Computed values

Crystal & System & Theory & Remark & Stable charge with the Fermi level at the VBM of Si [e] & Stable charge with the Fermi level at the CBM of Si [e] \\
\hline
P replacing one Si atom near the interface of the HfSiO$_4$/Si(001) stack after H addition & depth 3.2 Å in the Si, upper (001) face against HfSiO$_4$, interface 1 & HISS & one site in one model; shallow levels aren't counted; its depth differs with its charge & 2 & 0.00 \\
(001) silicon with a Si$_2$N$_2$O overlayer & Si dangling bond (backed by three Si, a centre of the Pb family) with N in place of the Si near the interface, distance from interface 1 into the Si: 0.9 Å & hybrid DFT (HSE06) & one site in one model; shallow levels aren't counted; the defect moves or rebonds away from this site & 2 & -1 \\